First-principles data

With isotropic Eliashberg theory in r2SCAN, we obtain for HfZr3 (space group P63/mmc) a superconducting critical temperature Tc from the isotropic Eliashberg equations of 0.6 K.
Calculations on Ag5Ti2 (space group I4/mmm, tetragonal) with isotropic Eliashberg theory in r2SCAN yield a superconducting critical temperature Tc from the isotropic Eliashberg equations of 0.0 K.
With isotropic Eliashberg theory in r2SCAN, we obtain for Ni4Si (space group I4/m, tetragonal) a superconducting critical temperature Tc from the isotropic Eliashberg equations of 0.0 K.
Calculations on Zr2Ni2Pd (space group Immm) (spin-orbit: if heavy) with isotropic Eliashberg theory in r2SCAN yield a superconducting critical temperature Tc from the isotropic Eliashberg equations of 3.3 K.
Calculations on CTaV2 (space group Cmcm, orthorhombic) with isotropic Eliashberg theory in r2SCAN yield a superconducting critical temperature Tc from the isotropic Eliashberg equations of 0.0 K.
In the lab, CInTi2 (P63/mmc) shows a superconducting temperature of 3.1 K. With isotropic Eliashberg theory in PBEsol, we obtain for CInTi2 MAX phase a superconducting critical temperature Tc from the isotropic Eliashberg equations of 0.0 K.
Calculations on LaNi2Si2 (space group P4/nmm) (spin-orbit: if heavy) with isotropic Eliashberg theory in r2SCAN yield a superconducting critical temperature Tc from the isotropic Eliashberg equations of 1.5 K.
With isotropic Eliashberg theory in PBEsol, we obtain for N4ScTi3 (space group Cmmm, orthorhombic) a superconducting critical temperature Tc from the isotropic Eliashberg equations of 4.8 K.